gaseous SeH(NHMe), name: hydrido(methylamido)selenium by binary-encounter-Bethe (BEB) theory on G0W0 levels//ωB97X-D3(BJ) (remark: this method missed its lab check) → σ_max (total electron-impact ionization) 10.4 Å²